Computed values

- amorphous 5:1:3 indium-gallium-zinc oxide, 40 In atoms, quenched sample no. 5, free of defects: r²SCAN (remark: not checked against measurements; a learned potential made the glass) initial-state contribution to the indium 1s binding-energy shift, averaged over the 19 atoms bonded to 5 O and referenced to the average of all indium atoms 0.05 eV, initial-state contribution to the indium 1s binding-energy shift, averaged over the 19 atoms bonded to 6 O and referenced to the average of all indium atoms -0.06 eV
- ZrO2 (P21/c), cleavage on the (010) plane, baddeleyite structure, axes a < b < c, β = 99°, cut between atomic planes 0.08 Å apart, with O outermost on both sides: PBEsol on rescaled r2SCAN geometries (remark: not checked against measurements) ideal work of separation W_sep to create two unrelaxed surfaces 5.49 J m-2, peak cohesive stress in unrelaxed cleavage, approximated by the stress at r2SCAN's peak-stress opening 41.1 GPa